Computed values

| crystal | symmetry | system | theory | remark | result |
|---|---|---|---|---|---|
| Pd2InAl | P4/mmm | (110) surface, 13.0 Å film | r2SCAN+SOC | doubtful | density of electronic states g(E) within roughly 0.2 eV on either side of the Fermi level 0.338 states/eV per atom |
| CoNiInSb | #4 | (100) facet, 14.6 Å thin film | LDA | - | density of electronic states g(E) within roughly 0.2 eV on either side of the Fermi level 0.703 states/eV per atom |
| RhZnSn | F-43m | - | r2SCAN | - | density of electronic states g(E) within roughly 0.2 eV on either side of the Fermi level 0.480 states/eV per atom; avg. Fermi velocity v_F 8.790 10⁵ m/s |
| Zr₂Pt₂Ga | #15 | - | LDA | - | density of electronic states g(E) within roughly 0.2 eV on either side of the Fermi level 0.794 states/eV per atom |
| Fe4PtPd2Ni3 | P4mm | - | PBEsol | - | density of electronic states g(E) within roughly 0.2 eV on either side of the Fermi level 0.845 states/eV per atom; spin polarization P close to the Fermi level -46.77 %; polycrystalline shear modulus in the Voigt-Reuss-Hill approximation 92.15 GPa; Hill-averaged Young's modulus 241.8 GPa; C11 389.9 GPa; C12 90.01 GPa |
| Au₃Ag₂In₄ | #156 | (112̄0) facet, 6.7 Å thin film | r2SCAN+D3(BJ) | doubtful | density of electronic states g(E) within roughly 0.2 eV on either side of the Fermi level 0.439 states/eV per atom |
| MgNi5 | Cmmm | (010) surface, 10.7 Å film | HSE06 | doubtful: the run may have ended in a false, metastable or unconverged electronic or spin state | density of electronic states g(E) within roughly 0.2 eV on either side of the Fermi level 0.185 states/eV per atom; spin polarization P close to the Fermi level 11.42 %; largest single-site spin moment (m_max) 1.010 Bohr magnetons |
| Ti₂Mo₂Rh | #139 | (110) facet, 6.6 Å thin film | HSE06 | - | density of electronic states g(E) within roughly 0.2 eV on either side of the Fermi level 0.684 states/eV per atom |
| HfCoAl₂ | #63 | - | r2SCAN | - | density of electronic states g(E) within roughly 0.2 eV on either side of the Fermi level 0.452 states/eV per atom |
| Ti₂Al | #194 | (101̄0) facet, 11.7 Å thin film | PBEsol | - | density of electronic states g(E) within roughly 0.2 eV on either side of the Fermi level 1.565 states/eV per atom |
| Zr₄PtCu | #97 | (100) facet, 13.3 Å thin film | r2SCAN+SOC | - | density of electronic states g(E) within roughly 0.2 eV on either side of the Fermi level 1.096 states/eV per atom |
| ScNiAl₂ | - | (001) surface slab, thickness: approx. 13 Å | PBEsol | doubtful: the average over energy may be far from the value at the Fermi level itself, and can even change the other way | density of electronic states g(E) within roughly 0.2 eV on either side of the Fermi level 0.572 states/eV per atom |
| Nb₂RuAl₃ | - | (101̄0) surface slab, roughly 13 angstroms thick, using the ordered phase's crystallographic axes | HSE06 | - | density of electronic states g(E) within roughly 0.2 eV on either side of the Fermi level 0.495 states/eV per atom |
| Y₂Pd₂In | - | (100) surface slab, thickness ~8 Å, Cu replacing the outermost Pd atoms | PBEsol | - | density of electronic states g(E) within roughly 0.2 eV on either side of the Fermi level 0.765 states/eV per atom |
| elemental rhodium (Rh) | #166 | (0001) facet, 13.1 Å thin film | HSE06 | - | density of electronic states g(E) within roughly 0.2 eV on either side of the Fermi level 0.965 states/eV per atom |
| SrMg3La2 | P4/mmm | (110) surface, 11.3 Å film | HSE06 | doubtful | density of electronic states g(E) within roughly 0.2 eV on either side of the Fermi level 0.720 states/eV per atom |
| Ta₂CN | #187 | (112̄0) facet, 7.4 Å thin film | MS1 | - | density of electronic states g(E) within roughly 0.2 eV on either side of the Fermi level 0.558 states/eV per atom |
| Y₂Pt₂In | #127 | (100) facet, 11.5 Å thin film | HSE06 | doubtful | density of electronic states g(E) within roughly 0.2 eV on either side of the Fermi level 0.450 states/eV per atom |
| TaMoN | #129 | - | r2SCAN | - | density of electronic states g(E) within roughly 0.2 eV on either side of the Fermi level 0.260 states/eV per atom |
| Ni₂Cu₂Al₃ | #160 | (112̄0) facet, 4.0 Å thin film | r2SCAN | - | density of electronic states g(E) within roughly 0.2 eV on either side of the Fermi level 0.833 states/eV per atom |
| BaMn₂Ge₂ | #139 | (101) facet, 7.7 Å thin film | PBEsol | - | density of electronic states g(E) within roughly 0.2 eV on either side of the Fermi level 0.717 states/eV per atom; spin polarization P close to the Fermi level -19.67 %; largest single-site spin moment (m_max) 2.703 Bohr magnetons |
| SrCrNiP₂ | #119 | (100) facet, 3.8 Å thin film | LDA | - | density of electronic states g(E) within roughly 0.2 eV on either side of the Fermi level 0.547 states/eV per atom; spin polarization P close to the Fermi level 57.58 %; largest single-site spin moment (m_max) 2.508 Bohr magnetons |
| CaCuAl | #139 | (100) facet, 8.6 Å thin film | optB88-vdW | doubtful | density of electronic states g(E) within roughly 0.2 eV on either side of the Fermi level 0.473 states/eV per atom |
| TaCu | - | (101) surface slab, approx. thickness: 10 Å, orientation: {221} (parent cubic basis) | r2SCAN | - | density of electronic states g(E) within roughly 0.2 eV on either side of the Fermi level 0.767 states/eV per atom |
| AuCuSn₂ | #164 | (101̄0) facet, 11.0 Å thin film | HSEsol | - | density of electronic states g(E) within roughly 0.2 eV on either side of the Fermi level 0.375 states/eV per atom |
| VPd₇ | #139 | (100) facet, 3.9 Å thin film | PBEsol | - | density of electronic states g(E) within roughly 0.2 eV on either side of the Fermi level 0.805 states/eV per atom |
| RuIr | #164 | (101̄0) facet, 7.0 Å thin film | WC | - | density of electronic states g(E) within roughly 0.2 eV on either side of the Fermi level 1.223 states/eV per atom |
| Ru₂Al₃ | #139 | (110) facet, 8.7 Å thin film | r2SCAN+rVV10 | - | density of electronic states g(E) within roughly 0.2 eV on either side of the Fermi level 0.430 states/eV per atom |
| Zr5S2 | C2/c | (001) surface, 6.4 Å film | BEEF-vdW | - | density of electronic states g(E) within roughly 0.2 eV on either side of the Fermi level 0.860 states/eV per atom |
| TiPt₅ | #65 | - | PBEsol | - | density of electronic states g(E) within roughly 0.2 eV on either side of the Fermi level 0.811 states/eV per atom; polycrystalline shear modulus in the Voigt-Reuss-Hill approximation 105.2 GPa; Hill-averaged Young's modulus 279.3 GPa; Poisson's ratio ν_H in the Hill approximation 0.328; polycrystalline longitudinal sound velocity 4.644 km/s; polycrystalline transverse sound velocity 2.351 km/s |
| CoGa₂ | #63 | (010) facet, 12.6 Å thin film | r2SCAN | - | density of electronic states g(E) within roughly 0.2 eV on either side of the Fermi level 0.385 states/eV per atom |
| Ba₂Ir₂BGe₂ | #12 | (010) facet, 8.6 Å thin film | r2SCAN+SOC | - | density of electronic states g(E) within roughly 0.2 eV on either side of the Fermi level 0.450 states/eV per atom |